When BaSrAg in C2/m is calculated with r2SCAN, the nearest neighbours (Ag–Ag) is 3.13 Å, the nearest neighbours (Sr–Ag) is 3.34 Å and the nearest neighbours (Ba–Ag) is 3.44 Å.

When Ti5Bi in P-62m is calculated with r2SCAN, the reflectance (450 nm) is 55 %, the reflectance (550 nm) is 55 %, the reflectance (633 nm) is 57 % and the reflectance (650 nm) is 58 %.